## InGaZnO₄ quenched into the amorphous state at 3 K ps⁻¹, O atom (bonded to 1 In and 2 Ga at 1.88 to 2.08 Å), quenched, defect-free, sample ID 8
r2SCAN with semicore states results
remark: such values missed their lab check; a learned potential made the glass
¹⁷O quadrupole coupling C_Q (eQV_zz/h): 5.53 MHz